DFT results

At the hybrid DFT (HSE06) level, a Li substitutional on Mg in antiperovskite MgCo3C (1 out of 8) (remark: doubtful: the cell isn't fully relaxed) shows a DOS within ~0.4 eV of E_F of 0.413 states/eV per atom, a DOS spin polarization near E_F of -67.46 %, a net spin magnetic moment per cell of 43.94 Bohr magnetons and a largest atomic spin magnetic moment of 1.933 Bohr magnetons.

According to hybrid DFT (HSE06), a Pt substitutional on Si in tetragonal Fe5B2Si (space group No. 140) (1 out of 4) has a DOS within ~0.4 eV of E_F of 0.271 states/eV per atom, a DOS spin polarization near E_F of -23.05 %, a net spin magnetic moment per cell of 55.31 Bohr magnetons and a largest atomic spin magnetic moment of 3.079 Bohr magnetons.

At the r2SCAN-L level, a neutral C-on-N antisite (site 4 of 5) in monoclinic Hf5TiCN5 (space group No. 6) (calculated in a cell of 24 atoms) shows a DOS within ~0.4 eV of E_F of 0.296 states/eV per atom.

According to DFT (LDA), neutral interstitial C in tetragonal Mg3AgCu2 (space group No. 123) (calculated in a cell of 24 atoms) has a DOS within ~0.4 eV of E_F of 0.281 states/eV per atom.

At the hybrid DFT (HSE06) level, an Ag substitutional on Ge in beta-MoGe2 (1 out of 18) shows a DOS within ~0.4 eV of E_F of 0.307 states/eV per atom.

At the hybrid DFT (HSE06) level, Se substituting for O in Sc6Al2O (space group Fm-3m) (1 in 4) shows a DOS within ~0.4 eV of E_F of 0.807 states/eV per atom.

At the SCAN level, a Ni substitutional on Zn (next to 4 Ge and 8 Pt) in tetragonal MgPt4Zn2Ge (space group No. 123) (25% Ni-doped) shows a DOS within ~0.4 eV of E_F of 0.320 states/eV per atom, a DOS spin polarization near E_F of -25.74 %, a net spin magnetic moment per cell of 1.038 Bohr magnetons and a largest atomic spin magnetic moment of 0.830 Bohr magnetons.

At the DFT (r2SCAN) level, a Co substitutional on Ni in tetragonal TbNiBC (space group No. 129) (1 out of 8) shows a DOS within ~0.4 eV of E_F of 0.532 states/eV per atom, a DOS spin polarization near E_F of -57.83 %, a net spin magnetic moment per cell of 49.04 Bohr magnetons and a largest atomic spin magnetic moment of 5.961 Bohr magnetons.

According to DFT (r2SCAN), Cu5PdIn2SnSb (space group Pm) has a DOS within ~0.4 eV of E_F of 0.270 states/eV per atom and a ΔE_mix vs. Pmm2 Cu6In2SnSb and Pmm2 Pd6In2SnSb of -31.79 meV/atom.

According to MS-PBEl, Ru substituting for Fe in MnFe2Si (space group Fm-3m) (1 in 16) (remark: doubtful) has a DOS within ~0.4 eV of E_F of 0.601 states/eV per atom, a DOS spin polarization near E_F of 92.37 %, a net spin magnetic moment per cell of 24 Bohr magnetons and a largest atomic spin magnetic moment of 2.537 Bohr magnetons.

At the HISS level, a neutral Zr vacancy in Zr2WSi2 (space group P4/mbm) (30-atom cell) shows a DOS within ~0.4 eV of E_F of 0.316 states/eV per atom.

At the hybrid DFT (HSE06) level, NiAs-type ScTe (space group P63/mmc) shows a DOS within ~0.4 eV of E_F of 0.528 states/eV per atom.

At the hybrid DFT (HSE06) level, rhombohedral IrNi3Si4 (space group No. 146) shows a DOS within ~0.4 eV of E_F of 0.188 states/eV per atom.

At the AM05 level, L12 TiIr3 shows a DOS within ~0.4 eV of E_F of 0.734 states/eV per atom.

At the DFT-PBEsol level, a Cu substitutional on Mn (next to 8 Mn) in cubic Mn3Co (space group No. 225) (1 out of 24) (remark: doubtful) shows a DOS within ~0.4 eV of E_F of 1.171 states/eV per atom, a DOS spin polarization near E_F of 25.53 %, a net spin magnetic moment per cell of 45.01 Bohr magnetons and a largest atomic spin magnetic moment of 2.577 Bohr magnetons.

According to HSE12, Ag7Cu (space group I4/mmm) has a DOS within ~0.4 eV of E_F of 0.228 states/eV per atom.

At the DFT (LDA) level, orthorhombic Sc6Zn5Sn (space group No. 65) shows a DOS within ~0.4 eV of E_F of 0.766 states/eV per atom.

At the HSEsol level, a Pb substitutional on Sb in rhombohedral LaYSbTe (space group No. 160) (1 out of 7) shows a DOS within ~0.4 eV of E_F of 0.347 states/eV per atom.

At the HSE12s level, tetragonal Mg3Sc2Ru (space group No. 123) shows a DOS within ~0.4 eV of E_F of 0.351 states/eV per atom.

At the hybrid DFT (HSE06) level, a neutral C vacancy (site 4 of 4) in rhombohedral Hf6NbC7 (space group No. 166) (calculated in a cell of 42 atoms) shows a DOS within ~0.4 eV of E_F of 0.167 states/eV per atom.

According to PBEsol+SOC, a vanadium substitutional on Ta in 1T-TaS2 (1 out of 9) has a DOS within ~0.4 eV of E_F of 0.440 states/eV per atom, a net spin magnetic moment per cell of 1.692 Bohr magnetons, a largest atomic spin magnetic moment of 1.393 Bohr magnetons and a largest absolute orbital contribution to an atom's magnetic moment of 0.013 Bohr magnetons.

At the DFT (r2SCAN) level, In substituting for Ag (next to 12 Ag) in Ag2Al (space group P4/nmm) (1 in 16) (remark: doubtful) shows a DOS within ~0.4 eV of E_F of 0.342 states/eV per atom.

According to DFT (r2SCAN), a Hf substitutional on Sc in monoclinic ScSi2 (space group No. 15) (1 out of 16) has a DOS within ~0.4 eV of E_F of 0.360 states/eV per atom.

According to DFT-PBEsol, a Zn substitutional on Pd (4-fold site) in orthorhombic La2Pd3IrSn4 (space group No. 21) (1 out of 9) has a DOS within ~0.4 eV of E_F of 0.558 states/eV per atom.

According to vdW-DF-cx, Cd substituting for Au in Ba2AuZn3 (space group Fmmm) (1 in 4) has a DOS within ~0.4 eV of E_F of 0.648 states/eV per atom.

According to DFT-PBEsol, a Pb substitutional on Ca in inverse perovskite Ca3TlN (1 out of 24) has a DOS within ~0.4 eV of E_F of 0.670 states/eV per atom.

According to DFT (r2SCAN), a Ni substitutional on Rh in tetragonal RhPt2 (space group No. 139) (1 out of 9) has a DOS within ~0.4 eV of E_F of 1.280 states/eV per atom, a DOS spin polarization near E_F of -3.54 % and a largest atomic spin magnetic moment of 1.132 Bohr magnetons.

At the HSEsol level, tetragonal Ca2RhAgN (space group No. 123) shows a DOS within ~0.4 eV of E_F of 0.308 states/eV per atom.

At the rev-vdW-DF2 level, a neutral W vacancy (next to 2 S and 4 Se) in monoclinic Nb2W2S3Se5 (space group No. 6) (calculated in a cell of 24 atoms) shows a DOS within ~0.4 eV of E_F of 0.355 states/eV per atom.

At the hybrid DFT (HSE06) level, a Mo substitutional on W in tetragonal Ta3W2 (space group No. 139) (1 out of 10) shows a DOS within ~0.4 eV of E_F of 0.768 states/eV per atom.

According to DFT-PBEsol, tetragonal LaRu2Al2B (space group No. 123) has a DOS within ~0.4 eV of E_F of 0.406 states/eV per atom.

At the DFT (r2SCAN) level, a neutral C vacancy in trigonal Zr3AlCN (space group No. 164) (calculated in a cell of 36 atoms) shows a DOS within ~0.4 eV of E_F of 0.428 states/eV per atom.